hydroxylated α-cristobalite SiO2(101) (single silanols, 4.9 OH/nm²), band of the O-H stretch of OH bonded to Si (the lower in wavenumber of 2 such; one mode per cell) at the reacting site after the step O-SiMe3* + Si2Cl6 → O-Si(SiCl3)Cl2* + SiMe3Cl (earlier: SiMe3(NMe2) binds at O-H and loses NMe2 as HNMe2; SiCl3 = trichlorosilyl), slab model with a cell area of 1.6 nm² by r²SCAN+rVV10 (remark: not checked against measurements; the product may have lower forms) -> IIR per cell (E ⊥ surface) 4.9 km/mol
CH2OH* dissociation to CH2* and OH* on the Si termination of ZrSi2(021) (c < a < b setting) by harmonic transition-state theory on RPBE//rev-vdW-DF2 -> log10(kf/s⁻¹) at 200 °C 3.1, log10(kf/s⁻¹) at 300 °C 5.0, log10(kf/s⁻¹) at 400 °C 6.3, log10(k_rev/s⁻¹) at 300 °C, per site at unit coverages -6.3
AlF3(s) (R-3c), etch reaction AlF3(s) + CF3COOH(g) → AlF2(CF3COO)(g) + HF(g) by r²SCAN+rVV10 -> overall reaction energy per removed atom 3.19 eV
rhombohedral perovskite lanthanum aluminate, substitutional F on the O site adjacent to substitutional Sr on the La site, most stable geometry for each charge state by HSEsol (remark: rough, as the host's stress is far from linear; depends on the cell's size; not checked against measurements) -> Ω_rel at q = 0 0.5 Å^3, formation energy sensitivity to equibiaxial tensile strain in the (001) plane for the defect with charge 0, ∂E_form/∂ε 179 meV/%, dE_f/dε for uniaxial stress ∥ [100] (ε > 0 in tension, q = 0, min. over orientations) 32 meV/%, maximum ∂E_form/∂ε over orientations, uniaxial tension along [100] with lateral relaxation, charge state 0 34 meV/%
GaAlAs2 (P-4m2) doped with sulfur to 3.4×10²⁰ cm⁻³ (1.56% of the arsenic sites), ordered alloy, periodically repeated neutral dopants, lattice constants fixed at the undoped r2SCAN values, no SOC by TASK on r²SCAN geometries (remark: not checked against measurements) -> number of free electrons per dopant atom 1
gas-phase reaction of (η5-C5H5)In with PH3 to form In(PH2) and C5H6 by r²SCAN-D4//ωB97X-D3(BJ) -> 298 K reaction enthalpy 108.1 kJ/mol
w-aluminum nitride, substitutional Y on the Al site adjacent to interstitial H, charge -1, Cs symmetry, local vibrational mode: the highest of 3, mainly a stretch of Y-H by r²SCAN -> harmonic vibrational wavenumber 1771 1/cm, harmonic frequency with the defect's H replaced by D 1265 1/cm
W (Im-3m), randomly placed Cu atoms on W sites, 3.0 per 100 lattice sites, atoms at rest, averaged over directions by PBEsol + Kubo-Greenwood (remark: spin-orbit coupling, which is left out, would probably raise it) -> residual (zero-temperature) resistivity 22.9 μΩ-cm, residual resistivity per unit defect concentration 7.6 μΩ cm per % of sites
ZrO2:N in the monoclinic P21/c phase, N on 3.12% of the anion sublattice, compensating V_O on 1.56% of sites, Zr32O61N2 cell, energetically most favorable orientation of this phase when held to the polar phase's (111) plane at 0% equibiaxial strain by HSE06 on r²SCAN+rVV10 geometries (remark: not checked against measurements; the monoclinic phase is strongly distorted) -> HOMO energy relative to the polar Pca2_1 film, anion-aligned 0.10 eV, CBM position referenced to the CBM of the polar Pca21 film, using anion alignment 0.12 eV
bixbyite indium oxide, interstitial P, q = +5, without phonon-carrier scattering by r²SCAN + T-matrix and Boltzmann transport (remark: this method missed its lab check on dopants that give free carriers; the defect's scattering is probably a little low; rough, as an atom is too loosely held to be harmonic) -> defect concentration for a 10% reduction in lattice thermal conductivity at 300 K 3.3e+18 cm^-3, defect concentration for a 50% reduction in lattice thermal conductivity at 300 K 5.2e+19 cm^-3
reaction (CH3)2NNH2* → N(CH3)2* + NH2* on Ru(0001) precovered with 1.3 dmpd per nm², 1.59 nm² cell, dmpd: 2,4-dimethylpentadienyl by harmonic transition-state theory on RPBE//rev-vdW-DF2 (remark: any barrier to entering the layer is left out; may be too fast, as any rise to the separated fragments isn't counted) -> log10 of the reactive sticking coefficient at 300 °C, neglecting site blocking by the layer -7.7
gallium vacancy in the vicinity of the interface between a pseudomorphic Al0.5Ga0.5N layer and GaN(0001), 4.1 Å into Al0.5Ga0.5N from interface 1, Ga-face (0001) GaN against Al0.5Ga0.5N, site bonded to 4 N by HSE (remark: one site in one model; this method missed its lab check) -> spacing of the (q/q−1) and (q+1/q) charge transition levels, U_eff = ε(q/q−1) − ε(q+1/q), at q = -1 0.41 eV, spacing of the (q/q−1) and (q+1/q) charge transition levels, U_eff = ε(q/q−1) − ε(q+1/q), at q = -2 0.35 eV
zirconium diboride (ZrB2) (P6/mmm), AlB2-type by r²SCAN -> q_Bader(Zr), 12-fold B-coordinated site 1.61 e
amorphous Ti36Si24C40, melt-quenched by GGA-PBEsol (remark: some light atoms bonded to each other; not fully relaxed; a learned potential made the glass) -> minimum Si–Si interatomic distance 2.29 angstrom, closest Si···Ti contact 2.42 angstrom, closest Si···C contact 1.79 angstrom, minimum Ti–Ti interatomic distance 2.70 angstrom, closest Ti···C contact 1.95 angstrom, minimum C–C interatomic distance 1.35 angstrom
wurtzite GaN (P63mc), Fe on Ga's site next to interstitial Be, in its lowest form at each charge by r²SCAN (remark: not checked against measurements) -> lowest principal value of the defect elastic dipole, q = +2, Fermi energy at the valence-band maximum (expansion positive) 9.4 eV, second-largest principal value of the elastic dipole tensor Pij at q = +2 with the Fermi level at the valence band edge (positive sign for expansion) 9.9 eV, maximum eigenvalue of the elastic dipole tensor Pij for q = +2 and EF = E_VBM (positive = expansive) 11.3 eV
H-covered diamond(001)-2×1, reaction SiH3(g) + H* → SiH4(g) (abstraction by a radical) at a surface C atom, 1.01 nm² cell by transition-state theory on RPBE//r²SCAN+rVV10 (remark: r2SCAN+rVV10 missed its lab check on barriers) -> log10(rate/s⁻¹) per free site from the gas at 1 Torr, 700 °C -0.2, log10(rate/s⁻¹) per free site from the gas at 1 Torr, 900 °C 0.6, log10(rate/s⁻¹) per free site from the gas at 1 Torr, 1100 °C 1.2
an O vacancy with added SH near the interface of amorphous HfO2 on amorphous In2O3, 0.6 Å into the amorphous In2O3 from interface 1 by r²SCAN (remark: one site in one model; a lower state of another sort isn't counted; a lower structure may be missing; the passivant doesn't stay bonded at the defect; includes a wider rearrangement of the stack; its depth differs with its charge; not checked against measurements) -> SH binding energy Eb (free-radical reference, EF at the a-In2O3 VBM, positive = bound) 4.27 eV
zinc-blende SiGe, substitutional Se on the Si site, an ordered alloy, charge +1, spin 1/2, about Td symmetry, nucleus: Ge with 4 Si at 2.40 Å, 6.6 Å from the atom with the most spin, mean of 12 alike by DD-PBE0 on HSE06 geometries -> atomic spin population (Voronoi partitioning) 0.001 electrons
SiCl3I(a) → SiCl3(a) + I(a) on CoSi2(110)-Co/Si by RPBE//rev-vdW-DF2 (remark: not checked against measurements) -> energy of reaction with all species adsorbed separately -0.85 eV
gaseous AlMe2(PH3), name: dimethyl(phosphine)aluminium by binary-encounter-Bethe (BEB) theory on Hartree-Fock orbitals with an ωB97M-V threshold (remark: this method missed its lab check) -> maximum total electron-impact ionization cross section 14.9 Å²
pristine Rh(111) slab, band of the symmetric C-H stretch of CH3 bonded to Al and Rh (one mode per cell) at the reacting site before the step Cl* + AlMe2* → AlMe2Cl (earlier: AlMe2Cl monomer dissociates at its bond to Cl), slab model with a cell area of 1.0 nm² by GGA-PBEsol -> average length of the stretching bonds 1.110 angstrom
baddeleyite (zirconia), substitutional Al on the Zr site adjacent to substitutional Cl on the O site, charge -1, spin 1/2, on the O site with 3 Zr at a mean 2.09 Å, about C1 symmetry, nucleus: Zr with 7 O at 2.05 to 2.30 Å, 3.29 Å from the atom with the most spin by HSE (remark: hardly checked against measurements for such a metal; much of the isotropic part may be the PAW potential's error; the isotropic part is numerically unsure by about 3 MHz; the orbital term is left out, and may be large; the isotropic part lacks core polarization) -> a_iso(⁹¹Zr) 8.90 MHz
4H-SiC(0001) with 1 ML of OH atop the surface Si atoms, band of the bend of OH bonded to Si (mixed with the Si-O stretch of OH bonded to Si; the lower in wavenumber of 2 such; one mode per cell) at the reacting site after the step O-H* + SiMe3(NMe2) → O-SiMe3* + HNMe2, slab model with a cell area of 1.0 nm² by GGA-PBEsol (remark: not checked against measurements; an idealized termination; the product may have lower forms; rough, from few k-points) -> integrated IR absorption intensity per cell, summed over both in-plane polarisations 54 km/mol
excess fluorine atom in a-Ti47N33O20, single-cell value, topmost saddle of the optimal percolation path, neighbors Ti (1.93 Å), Ti (1.98 Å), Ti (2.41 Å) by r²SCAN (remark: a learned potential made the glass; no mode is imaginary here, as the unstable one also moves the host) -> ν_min of the three F modes (host fixed) 181 1/cm, second-highest of the three vibrational frequencies of F in the frozen host 259 1/cm, vibrational frequency ν_max of F (highest of 3 modes, fixed host) 612 1/cm
Si–N bond-breaking reaction between HF and Si(NH2)2(OH)-NHSiH3 (silicon nitride in the cluster approximation) under aqueous conditions, microsolvated by 6 extra waters, 1 mol/L etchant, associative route, not the most favorable path found by PBE0-D3(BJ)/SMD//B3LYP-D4 (remark: this method missed its lab check; rough, as a constrained structure stands in for a saddle; ωB97M-V's Si-N barriers are far below those from measured etch rates) -> free energy of activation ΔG_act (25 °C, max. rise from reactants or any prior minimum) 44.6 kJ/mol
otherwise clean GaAs(110), reaction CH3* + H* → CH4(g) (recombinative desorption) at two bonded surface atoms (Ga-CH3 and Sb-H), 1.35 nm² cell by transition-state theory on r²SCAN+rVV10 (remark: this method missed its lab check on barriers) -> log₁₀ of the first-order rate constant for barrier crossing at 400 °C, in s⁻¹ 4.0, log₁₀ of the first-order rate constant for barrier crossing at 550 °C, in s⁻¹ 5.6, log₁₀ of the first-order rate constant for barrier crossing at 700 °C, in s⁻¹ 6.7
beta-gallium oxide, substitutional Te on the O site, charge +1, spin 1/2, on the O site with 3 Ga at a mean 1.91 Å, about Cs symmetry, nucleus: Ga with 4 O at 1.82 to 1.89 Å, 3.12 Å from the atom with the most spin, mean of 2 alike by DD-PBE0 on HSE06 geometries (remark: this charge is never the stable one; the isotropic part lacks core polarization) -> ⁶⁹Ga isotropic hyperfine coupling -28.7 MHz, anisotropic part (A∥ − a_iso)/2 of the ⁶⁹Ga hyperfine interaction 0.96 MHz
fluorinated monoclinic HfO2(-111), with 18.3 F per nm², surface Hf atom (bonded to 3 O and 4 F, and to C of the adsorbate; 2.2 Å below the adsorbate-free surface's top heavy atom) beside intact adsorbed AlEt3, coverage 0.76 per nm² by HSE06 ΔSCF on r²SCAN+rVV10 geometries (remark: its lab check passed, but had no case like this; the surface is metastable, as it has a lower form; partly dissociated, with a bond stretched by over 18%; its calibration, in a metal, may not carry over; a bond of the surface opens; less sure, as electrons probably drifted into a level that the hole pulls down; less sure for a transition metal in a compound) -> Hf 4f7/2 BE (vs. E_vac of the adsorbate-free surface, one-point calibration to experiment) 24.44 eV
a-Ga-Zn-O (cation ratio Ga:Zn = 2:1), Ga atom (bonded to 4 O; 3.56 Å from the defect) at interstitial H (charge -1; as H on metal; nearest metals Ga at 1.5 Å, Zn at 2.4 Å, Ga at 2.5 Å, Ga at 2.9 Å and Ga at 3.3 Å) by r²SCAN (remark: such values missed their lab check; a learned potential made the glass; usually not the lowest form at this charge; the sign means little, as η is near 1) -> ⁷¹Ga C_Q 13.8 MHz, electric field gradient asymmetry parameter 0.95
pristine (001) facet of monoclinic-phase WO3, ordered monolayer of the thiol C6HF5S (R-SH → RS* + H*, R = pentafluorophenyl, H* on a surface anion), molecular coverage 3.69 nm⁻², 2 per periodic cell by optB88-vdW on rev-vdW-DF2 geometries (remark: not checked against measurements; protons moved, so the layer isn't quite the equation's product) -> monolayer formation energy per molecule from the uncoated substrate and the vapor (negative values favorable) -1.20 eV
product complex of the gas-phase ligand exchange Sc(MeCp)3 + AlCl3 → Sc(MeCp)2Cl + Al(MeCp)Cl2, singlet spin state by ωB97M-V//ωB97X-D3(BJ) (remark: not checked against measurements) -> enthalpy relative to the separated reactants at 298 K -186.8 kJ/mol
H/Ge(100)-(2×1) (1 H on each dimer atom), ordered monolayer of the alkene C13H26O (Ge-H* + R-CH=CH2 → Ge-CH2CH2R*, R = 11-hydroxyundecyl), molecular coverage 3.13 nm⁻², 1 per periodic cell by BEEF-vdW on rev-vdW-DF2 geometries (remark: this kind of calculation missed its lab check; such changes were mostly too negative) -> vacuum level shift ΔE_vac on coating, excluding band bending -0.26 eV